First-principles data

Al<sub>3</sub>CuRh (I4mm, #107) by LDA -> DOS within ~0.2 eV of E<sub>F</sub> 0.391 states/eV per atom
SnNiAu<sub>2</sub> (R3m, #160), shear strain of +5.4% between the [1-100] and [0001] directions by HISS -> DOS within ~0.2 eV of E<sub>F</sub> 0.335 states/eV per atom, Fermi velocity averaged over the Fermi surface 9.573 10⁵ m/s, strain energy 2.413 meV/atom, shear component of the stress tensor 0.764 GPa
CV<sub>2</sub> (P-3m1, #164), +1% (11-20) biaxial strain by r²SCAN (remark: doubtful: the average over energy may be far from the value at the Fermi level itself, and can even change the other way) -> DOS within ~0.2 eV of E<sub>F</sub> 0.413 states/eV per atom
IrTa (Pm-3m, #221) by vdW-DF-cx -> DOS within ~0.2 eV of E<sub>F</sub> 1.334 states/eV per atom, Fermi velocity averaged over the Fermi surface 4.808 10⁵ m/s
AlPbZnZr (Pmmm, #47), -2.4% (001) biaxial strain by r²SCAN -> DOS within ~0.2 eV of E<sub>F</sub> 0.400 states/eV per atom, Fermi velocity averaged over the Fermi surface 5.983 10⁵ m/s, strain energy 8.406 meV/atom, average in-plane normal stress (+ tensile, − compressive) -3.045 GPa
TaSbRh6 (P4/mmm), -3.6% uniaxial strain along [110] by r²SCAN -> DOS within ~0.2 eV of E<sub>F</sub> 0.583 states/eV per atom, strain energy 25.02 meV/atom, applied uniaxial stress (σ > 0 for tension) -15.80 GPa
TiB4 (Immm) by PBEsol -> DOS within ~0.2 eV of E<sub>F</sub> 0.278 states/eV per atom
Al<sub>5</sub>Cu<sub>3</sub>Pt<sub>2</sub> (P4/mmm, #123) by mBEEF -> DOS within ~0.2 eV of E<sub>F</sub> 0.256 states/eV per atom
Cu<sub>5</sub>Ni<sub>3</sub> (P4mm, #99), uniaxial [110] strain of +2% by v2-sregTM -> DOS within ~0.2 eV of E<sub>F</sub> 0.905 states/eV per atom
Al<sub>2</sub>Mo (I4/mmm, #139) by HISS -> DOS within ~0.2 eV of E<sub>F</sub> 0.548 states/eV per atom, Fermi velocity averaged over the Fermi surface 4.147 10⁵ m/s
BaSbAs2 (C2/m) by LDA -> DOS within ~0.2 eV of E<sub>F</sub> 0.112 states/eV per atom
Bi<sub>4</sub>Cu<sub>2</sub>Ag (R-3m, #166) by PBEsol -> DOS within ~0.2 eV of E<sub>F</sub> 0.430 states/eV per atom
Ag6CdGe (P4/mmm) by r2SCAN+SOC -> DOS within ~0.2 eV of E<sub>F</sub> 0.281 states/eV per atom
Zr6PdBi2 (P-62m) by r²SCAN -> DOS within ~0.2 eV of E<sub>F</sub> 0.643 states/eV per atom
Tl2PBi (I-42d) by r2SCAN+rVV10 -> DOS within ~0.2 eV of E<sub>F</sub> 0.099 states/eV per atom
L12 Cu<sub>3</sub>Pd (Pm-3m, #221), uniaxial [110] strain of +1.5% by r²SCAN (remark: doubtful: the k-mesh, or the interpolation on it, may be too coarse) -> DOS within ~0.2 eV of E<sub>F</sub> 0.357 states/eV per atom, Fermi velocity averaged over the Fermi surface 7.326 10⁵ m/s
CuRuO<sub>3</sub> (R-3, #148) by rVV10+U (remark: doubtful: a missing or small moment may come from starting with too little spin, or none) -> DOS within ~0.2 eV of E<sub>F</sub> 0.698 states/eV per atom
BaMn2NP (Cmcm), at 10 GPa by r²SCAN (remark: not the ground state) -> DOS within ~0.2 eV of E<sub>F</sub> 0.580 states/eV per atom, spin polarization near the Fermi level 28.62 %, maximum local spin moment 2.942 Bohr magnetons
TiV<sub>4</sub>C<sub>5</sub> (R-3m, #166) by LDA -> DOS within ~0.2 eV of E<sub>F</sub> 0.432 states/eV per atom
HfPt<sub>2</sub>Ge<sub>2</sub> (I4/mmm, #139) by MS0 -> DOS within ~0.2 eV of E<sub>F</sub> 0.414 states/eV per atom
CrTaGe (P-62m, #189) by MS-B86bl -> DOS within ~0.2 eV of E<sub>F</sub> 0.639 states/eV per atom
CrV<sub>2</sub>HfN<sub>4</sub> (Cmmm, #65), constrained to the TiV<sub>2</sub>CrN<sub>4</sub> lattice by r²SCAN -> DOS within ~0.2 eV of E<sub>F</sub> 0.552 states/eV per atom, spin polarization near the Fermi level 58.60 %, maximum local spin moment 2.672 Bohr magnetons
Rh3ReAs4 (Pm) by vdW-DF-C09 -> DOS within ~0.2 eV of E<sub>F</sub> 0.540 states/eV per atom
Pd<sub>5</sub>Hf (Cmmm, #65), constrained to the MoPd<sub>5</sub> lattice by r2SCAN+rVV10 -> DOS within ~0.2 eV of E<sub>F</sub> 0.364 states/eV per atom
SnTi<sub>3</sub> (Pm-3m, #221), shear strain of +2.25% between the [110] and [001] directions by HSE06 -> DOS within ~0.2 eV of E<sub>F</sub> 0.841 states/eV per atom, strain energy 3.000 meV/atom, shear component of the stress tensor 2.362 GPa
BaMg2Au2 (I4/mmm) by v2-sregTM -> DOS within ~0.2 eV of E<sub>F</sub> 0.468 states/eV per atom
Sn<sub>2</sub>PdLa (Cmcm, #63) by r2SCAN+SOC -> DOS within ~0.2 eV of E<sub>F</sub> 0.420 states/eV per atom
Zr2Si (P63/mmc) by PBEsol -> DOS within ~0.2 eV of E<sub>F</sub> 0.395 states/eV per atom, structural energy difference relative to the I4/mcm form 172.7 meV/atom
Ag (Fm-3m), +1.5% biaxial strain in the (110) plane by HSE06 -> DOS within ~0.2 eV of E<sub>F</sub> 0.239 states/eV per atom, Fermi velocity averaged over the Fermi surface 16.04 10⁵ m/s, strain energy 1.718 meV/atom, average in-plane normal stress (+ tensile, − compressive) 1.582 GPa
Al<sub>2</sub>CoNi<sub>2</sub>MnTi<sub>2</sub> (P-4m2, #115) by HSE06 -> DOS within ~0.2 eV of E<sub>F</sub> 0.346 states/eV per atom
CrMo<sub>5</sub> (C2/m, #12), uniaxial [010] strain of +1%, laterally clamped by OFR2 -> DOS within ~0.2 eV of E<sub>F</sub> 0.631 states/eV per atom
Pd2Si (P-62m), -2% biaxial strain in the (11-20) plane by r²SCAN -> DOS within ~0.2 eV of E<sub>F</sub> 0.194 states/eV per atom, strain energy 5.486 meV/atom, average in-plane normal stress (+ tensile, − compressive) -3.160 GPa